formula; symmetry; method; theoretical density [g/cm3]; energy relative to the most stable decomposition products [meV atom⁻¹]; crystal binding energy relative to isolated atoms [eV/atom]; N(EF) [per eV per atom]
Mo3Fe2; No. 83; r²SCAN; 9.27; 373; 4.87; 0.71